- TiGe3O8 (No. 156): WC (remark: doubtful: the cell and its end members may not have kept one structure) energy of mixing ΔE_mix (reference states: TiO2 and GeO2, both in space group P63/mmc) -37.56 meV/atom
- TiGeO4 (No. 186): LDA (remark: doubtful: it includes the strain energy of another functional's geometry) energy of mixing ΔE_mix (reference states: TiO2 and GeO2, both in space group P63/mmc) -78.61 meV/atom